BaSeAsPO8 in Cm
functional: BLYP+D3
volume: 15 Å³ per atom

Ni3CoMo4Ge4 in Pm
functional: DFT-r2SCAN
energy of formation: -0.2 eV per atom

Ti4PbCaBa2O12 in Fmm2
functional: evGW0@r2SCAN
theoretical band gap: 4.5 eV

GaZr2 in P6_3/mmc, (10-10) surface, film 4.2 angstroms in thickness
functional: DFT-PBEsol
density of states within about 0.2 eV of the Fermi level: 1.600 states/eV per atom